First-principles data

- β-Si3N4 [P63/m], B on Si's site next to C on N's site, on the N site with 3 Si neighbours at a mean 1.73 Å, net spin 1 μB at charge +1 and 0 μB at charge 0: r²SCAN mass-weighted lattice relaxation ΔQ between the +1 and 0 charge states 2.95 amu^½ Å, largest atomic displacement between the +1 and 0 charge states 0.57 angstrom